DFT results

1. monoclinic HfO2 (P21/c), F on O's site next to Lu on Hf's site, charge +1, spin 1/2, on the O site with 3 Hf at a mean 2.08 Å, about C1 symmetry, nucleus: O with 2 Hf at 2.13 to 2.15 Å and 1 Lu at 2.38 Å, with the most spin: r2SCAN on HSE06 geometries nuclear quadrupole coupling constant of ¹⁷O -10.8 MHz, net unpaired spin inside the atomic Voronoi polyhedron 0.613 electrons